1. gas-phase reaction [ZrMe4]2 → 2 ZrMe4: r2SCAN-D4//PBE0-D3(BJ) (remark: not checked against measurements) dissociation enthalpy at 298 K 36.8 kJ mol⁻¹
2. gas-phase reaction [ZnCl(OtBu)]2 → 2 ZnCl(OtBu): CCSD(T)//PBE0-D3(BJ) (remark: not checked against measurements) dissociation enthalpy at 298 K 215.1 kJ mol⁻¹
3. the gas-phase reaction [Cd(NEtMe)2]2 → 2 Cd(NEtMe)2: PBE0-D3(BJ) (remark: not checked against measurements) dissociation enthalpy at 298 K 141.6 kJ mol⁻¹, entropy of reaction at 298 K and 1 bar 210 J/(mol K)
4. gas-phase reaction [AlCl2(OMe)]2 → 2 AlCl2(OMe): CCSD(T)//PBE0-D3(BJ) (remark: not checked against measurements) dissociation enthalpy at 298 K 291.5 kJ mol⁻¹
5. gas-phase reaction [GaH2F]2 → 2 GaH2F: CCSD(T)//PBE0-D3(BJ) (remark: not checked against measurements) dissociation enthalpy at 298 K 164.4 kJ mol⁻¹
6. gas-phase reaction [Sc(OMe)3]2 → 2 Sc(OMe)3: PBE0-D3(BJ) (remark: not checked against measurements) dissociation enthalpy at 298 K 249.6 kJ mol⁻¹, entropy of reaction at 298 K and 1 bar 216 J/(mol K)
7. the gas-phase reaction [Zn(NHMe)2]2 → 2 Zn(NHMe)2: ωB97M(2)//PBE0-D3(BJ) (remark: not checked against measurements) dissociation enthalpy at 298 K 151.3 kJ mol⁻¹
8. the gas-phase reaction [MoI5]2 → 2 MoI5: ωB97M(2)//PBE0-D3(BJ) (remark: not checked against measurements; a ground state's spin is unsure) dissociation enthalpy at 298 K 74.0 kJ mol⁻¹
9. gas-phase reaction [InEt3]2 → 2 InEt3: PBE0-D3(BJ) (remark: the dimer is a loose pair) dissociation enthalpy at 298 K 43.6 kJ mol⁻¹, entropy of reaction at 298 K and 1 bar 218 J/(mol K)
10. gas-phase reaction [BH2I]2 → 2 BH2I: CCSD(T)//PBE0-D3(BJ) (remark: not checked against measurements) dissociation enthalpy at 298 K 101.0 kJ mol⁻¹
11. the gas-phase reaction Ta2F10 → 2 TaF5: ωB97M(2)//PBE0-D3(BJ) (remark: not checked against measurements) enthalpy of dissociation at 298 K 114.3 kJ mol⁻¹
12. gas-phase reaction Zr2Br8 → 2 ZrBr4: RPBE//PBE0-D3(BJ) (remark: not checked against measurements) enthalpy of dissociation at 298 K -33.7 kJ mol⁻¹
13. gas-phase reaction [ZnMeCl]2 → 2 ZnMeCl: ωB97M-V//PBE0-D3(BJ) (remark: not checked against measurements) dissociation enthalpy at 298 K 64.6 kJ mol⁻¹, free energy change ΔG for the reaction at 298 K, 1 bar 30 kJ mol⁻¹, free energy change ΔG for the reaction at 500 K, 1 bar 3 kJ mol⁻¹, free energy change ΔG for the reaction at 700 K, 1 bar -24 kJ mol⁻¹
14. the gas-phase reaction [Ga(vinyl)Cl2]2 → 2 Ga(vinyl)Cl2: ωB97M(2)//PBE0-D3(BJ) (remark: not checked against measurements) dissociation enthalpy at 298 K 91.7 kJ mol⁻¹
15. gas-phase reaction [ZnMe(SMe)]2 → 2 ZnMe(SMe): PBE0-D3(BJ) (remark: not checked against measurements) dissociation enthalpy at 298 K 107.4 kJ mol⁻¹, entropy of reaction at 298 K and 1 bar 176 J/(mol K)
16. gas-phase reaction [ZnHF]2 → 2 ZnHF: ωB97M(2)//PBE0-D3(BJ) (remark: not checked against measurements) dissociation enthalpy at 298 K 122.6 kJ mol⁻¹
17. gas-phase reaction Nb2I10 → 2 NbI5: RPBE//PBE0-D3(BJ) (remark: not checked against measurements) enthalpy of dissociation at 298 K -32.3 kJ mol⁻¹
18. gas-phase reaction Rh2Cl2(PF3)4 → 2 RhCl(PF3)2: ωB97M-V//PBE0-D3(BJ) (remark: not checked against measurements) enthalpy of dissociation at 298 K 234.4 kJ mol⁻¹
19. gas-phase reaction [V(iPr)4]2 → 2 V(iPr)4: ωB97M-V//PBE0-D3(BJ) (remark: not checked against measurements; spin-contaminated; a ground state's spin is unsure; the dimer is a loose pair) dissociation enthalpy at 298 K 18.0 kJ mol⁻¹, free energy change ΔG for the reaction at 298 K, 1 bar -38 kJ mol⁻¹, free energy change ΔG for the reaction at 500 K, 1 bar -79 kJ mol⁻¹, free energy change ΔG for the reaction at 700 K, 1 bar -121 kJ mol⁻¹
20. gas-phase reaction Mo2Br8 → 2 MoBr4: PBE0-D3(BJ) (remark: not checked against measurements; a ground state's spin is unsure) enthalpy of dissociation at 298 K 47.5 kJ mol⁻¹, entropy of reaction at 298 K and 1 bar 167 J/(mol K)
21. gas-phase reaction [AlMe2(NMe2)]2 → 2 AlMe2(NMe2): CCSD(T)//PBE0-D3(BJ) (remark: not checked against measurements) dissociation enthalpy at 298 K 231.5 kJ mol⁻¹
22. gas-phase reaction [AlH2(NMe2)]2 → 2 AlH2(NMe2): r2SCAN-D4//PBE0-D3(BJ) (remark: not checked against measurements) dissociation enthalpy at 298 K 227.6 kJ mol⁻¹
23. gas-phase reaction [Be(NEtMe)2]2 → 2 Be(NEtMe)2: PBE0-D3(BJ) (remark: not checked against measurements) dissociation enthalpy at 298 K 224.9 kJ mol⁻¹, entropy of reaction at 298 K and 1 bar 231 J/(mol K)
24. gas-phase reaction [BH2(NEtMe)]2 → 2 BH2(NEtMe): ωB97M-V//PBE0-D3(BJ) (remark: not checked against measurements) dissociation enthalpy at 298 K 83.3 kJ mol⁻¹, free energy change ΔG for the reaction at 298 K, 1 bar 16 kJ mol⁻¹, free energy change ΔG for the reaction at 500 K, 1 bar -29 kJ mol⁻¹, free energy change ΔG for the reaction at 700 K, 1 bar -74 kJ mol⁻¹
25. gas-phase reaction [InPh3]2 → 2 InPh3: ωB97M(2)//PBE0-D3(BJ) (remark: not checked against measurements) dissociation enthalpy at 298 K 103.3 kJ mol⁻¹
26. the gas-phase reaction [WEt5]2 → 2 WEt5: PBE0-D3(BJ) (remark: not checked against measurements; a ground state's spin is unsure; the dimer is a loose pair) dissociation enthalpy at 298 K 25.7 kJ mol⁻¹, entropy of reaction at 298 K and 1 bar 249 J/(mol K)
27. the gas-phase reaction [ZnMe(NEtMe)]2 → 2 ZnMe(NEtMe): r2SCAN-D4//PBE0-D3(BJ) (remark: not checked against measurements) dissociation enthalpy at 298 K 126.0 kJ mol⁻¹
28. gas-phase reaction [GaH2(NMe2)]2 → 2 GaH2(NMe2): CCSD(T)//PBE0-D3(BJ) (remark: not checked against measurements) dissociation enthalpy at 298 K 195.6 kJ mol⁻¹
29. gas-phase reaction [SiMe2]2 → 2 SiMe2: CCSD(T)//PBE0-D3(BJ) (remark: not checked against measurements) dissociation enthalpy at 298 K 219.2 kJ mol⁻¹
30. gas-phase reaction [AlH2(vinyl)]2 → 2 AlH2(vinyl): r2SCAN-D4//PBE0-D3(BJ) (remark: not checked against measurements) dissociation enthalpy at 298 K 145.5 kJ mol⁻¹
31. gas-phase reaction [SnF2]2 → 2 SnF2: ωB97M-V//PBE0-D3(BJ) dissociation enthalpy at 298 K 159.8 kJ mol⁻¹, free energy change ΔG for the reaction at 298 K, 1 bar 109 kJ mol⁻¹, free energy change ΔG for the reaction at 500 K, 1 bar 74 kJ mol⁻¹, free energy change ΔG for the reaction at 700 K, 1 bar 40 kJ mol⁻¹
32. the gas-phase reaction [In(OH)]2 → 2 In(OH): r2SCAN-D4//PBE0-D3(BJ) (remark: not checked against measurements) dissociation enthalpy at 298 K 158.6 kJ mol⁻¹